formula, space group, system, theory, remark, result
half-Heusler NbRuSb, F-43m, -, DFT-r2SCAN, -, net moment 0.0 μB/atom
SrY2Te4, R-3m, element: Te, r2SCAN+rVV10, -, energy of a vacancy of Te in a face 3.77 eV
MgAl2SnN4 (magnesium aluminum tin nitride), "Pmn21, No. 31", -, DFT-r2SCAN, -, shear modulus 93 GPa; Young's modulus 236 GPa
AsLa2O2SbZn2, "P2/m, No. 10", -, DFT-HSE06, -, computed band gap 1.3 eV
AlBaLa5O2Sn, "P4/mmm, No. 123", -, r2SCAN+rVV10, -, shear modulus 37 GPa; Young's modulus 93 GPa
TmMoO4Cl, C2/m, -, DFT-HSE06, 4f levels left out, computed least direct gap 4.10 eV
Hf5N2, C2/c, "neutral N vacancy, N-rich", DFT-r2SCAN, -, defect formation energy 3.9 eV
Ru5Si (ruthenium silicide), "P-62m, No. 189", compare: mixture, DFT (LDA), -, computed band gap in LDA 0.00 eV
Ba9W7O27 (barium tungsten oxide), "R-3m, No. 166", -, DFT-r2SCAN, -, volume 14 Å³/atom
Mo2Ni3Ge (molybdenum nickel germanide), "P63/mmc, No. 194", -, DFT-r2SCAN, the magnetic order is undecided, net moment 0.0 μB/atom
Mg8Hg4Ti8O11, P-3m1, -, DFT-r2SCAN, -, density 6.78 g/cm³; energy above competing phases 51 meV/atom; cohesive energy 4.79 eV/atom; states at Fermi level 0.20 per eV per atom
FO3SbZn, "Pca21, No. 29", -, DFT-HSE06, -, computed least direct gap 2.28 eV; computed band gap with spin-orbit coupling 2.29 eV
Ni-Au-Zn compound NiAuZn, "P4/nmm, No. 129", -, r2SCAN+rVV10, -, volume 14 Å³/atom
Mg4N4OU, "I4/m, No. 87", -, DFT-r2SCAN, -, shear modulus 100 GPa; Young's modulus 248 GPa
Cd2SiO4, Fddd, interstitial H, "r2SCAN, against HSE06's band edges", -, "formation energy of interstitial H⁺ at the valence-band top, from H2 gas -1.65 eV"
LiRhZnGe (lithium rhodium zinc germanide), "F-43m, No. 216", -, DFT-HSE06, -, computed band gap 0.0 eV
MnRuTe (manganese ruthenium telluride), "F-43m, No. 216", (111) slab, DFT-r2SCAN, -, surface energy 1.1 J/m2
Ag3NbO4, C2/c, -, DFT-r2SCAN, -, energy of formation -1.3 eV/atom
IrPtAlSi3 (iridium platinum aluminum silicide), "R3m, No. 160", interstitial hydrogen atom, DFT-r2SCAN, -, binding energy of one added H atom -0.80 eV; volume that one added H atom takes up 3.0 Å³; change of the cell's net moment with one H atom added 0.00 μB
Pd-Pt-Au compound Pd3Pt5Au4, "Pmmm, No. 47", -, DFT-r2SCAN, -, volume 16 Å³/atom
Co-Rh-Pd compound Co3Rh2Pd4, "C2/m, No. 12", -, DFT-r2SCAN, -, bulk modulus 182 GPa
NdAl3C3 (neodymium aluminum carbide), "R3m, No. 160", -, DFT-HSE06, 4f levels left out, computed least direct gap 1.51 eV; computed band gap with spin-orbit coupling 1.00 eV
CIPS (CIPS), -, -, DFT-r2SCAN, -, density 3.26 g/cm³; energy above competing phases 0 meV/atom; cohesive energy 3.51 eV/atom
La-Pd-Zn compound La3Pd4Zn7, "C2/m, No. 12", (20-1) slab, DFT-r2SCAN, -, surface energy 1.0 J/m2